Calculations on rock-salt hafnium mononitride [Fm-3m, No. 225] (+1.8% shear strain between [001] and [110]) with PET-OMAD-S (machine-learned potential) yield a lowest optical-branch frequency at the BZ center (negative for an imaginary mode) of 515.2 cm-1.
Calculations on Ga3AlPAs3 [P3m1] with GFN1-xTB (tight binding) yield a lowest optical-branch frequency at the BZ center (negative for an imaginary mode) of 41.28 cm-1.